According to r²SCAN+rVV10, Au(AsF6)F (space group P21/c) has a single-crystal elastic constant C46 of -2.9 GPa. According to r2SCAN, Ca1 Mg3 Pd4 (space group P4/mmm) has a single-crystal elastic constant C11 of 134 GPa, a single-crystal elastic constant C12 of 46.7 GPa, a single-crystal elastic constant C13 of 78.0 GPa, a single-crystal elastic constant C33 of 113 GPa, a single-crystal elastic constant C44 of 45.6 GPa and a single-crystal elastic constant C66 of 1.2 GPa. At the r²SCAN+U level, F4 Mg1 O8 V4 (space group P1) shows a single-crystal elastic constant C11 of 137 GPa, a single-crystal elastic constant C12 of 37.3 GPa, a single-crystal elastic constant C13 of 40.8 GPa, a single-crystal elastic constant C22 of 100 GPa, a single-crystal elastic constant C23 of 25.0 GPa and a single-crystal elastic constant C33 of 111 GPa. At the r2SCAN level, Ge1 Ir1 Mn3 (space group P2_13) shows a single-crystal elastic constant C11 of 214 GPa, a single-crystal elastic constant C12 of 97.3 GPa and a single-crystal elastic constant C44 of 70.0 GPa.